1. MnAlSi in P4/nmm, Ga substituting for Al, 1 in 8: r²SCAN density of states within about 0.4 eV of the Fermi level 0.323 states/eV per atom, spin polarisation near the Fermi level 17.99 %, net spin moment of the cell 16.96 μB, largest spin moment on one atom 2.280 μB
2. Ti₃Pt₃Ge₂Si(100) surface in Imm2, film thickness 8.3 Å: r²SCAN surface energy 2.17 J/m2
3. Mg₁₄ZrNi in P-6m2, neutral Mg vacancy defect (Vac_Mg) (next to 12 Mg), calculated in a cell of 32 atoms: r²SCAN mean outward shift of the defect site's first shell of neighbours -0.037 Å, largest shift of a host atom 0.153 Å
4. In4P2AsSb in Cm, Se substituting for As (site 2 of 2), 1 in 6: r²SCAN lattice constant a 7.531 Å, lattice constant b 4.347 Å, lattice constant c 28.34 Å, mean distance from the doped site to its 4 nearest neighbours 2.762 Å, change in volume per atom 0.669 %
5. TaAu₄ in C2/m: HSE06 density of states within about 0.4 eV of the Fermi level 0.503 states/eV per atom
6. Ag₅Al₃(100) surface in C2/m, film thickness 4.6 Å: HSE06 (remark: doubtful: it includes the strain energy of another functional's geometry) surface energy 0.85 J/m2
7. LaPdZn₁₁ in P-1, substitutional Hg impurity at the Zn site (Hg_Zn) (next to 1 Pd and 9 Zn), 1/22 substitution: HSE06 substitution energy 0.23 eV
8. TiRu₃Al₂ in Cmmm: PET-MAD-S 1.6 (machine-learned potential) (remark: without LO-TO splitting) highest zone-center phonon 336 cm-1